{"compound": "initially bare Si(100), with buckled dimers (p(2×2)), then modified (added HCl: 6.8 per nm²)", "system": "recoil ejection of SiCl3 from the surface, kick along the outward normal to the group SiCl3 as a whole, which has 1 Si-Si bond to the surface and whose Si lies 1.03 Å below the highest atom, 1.18 nm² cell at 0 K", "method": "r²SCAN", "remark": "Bader's method divides the host's own bonds unreliably", "Bader effective charge of the struck silicon atom before momentum transfer [e]": 1.89, "mean Bader charge on the bonded Si neighbors before the kick [e]": 0.79}